Computed values

Task: estimate the HSE06 result for GaCu3 [Pm-3m].
Answer: DOS near EF (about ±0.2 eV) 0.235 states/eV per atom and average electron speed at the Fermi level 13.32 10⁵ m/s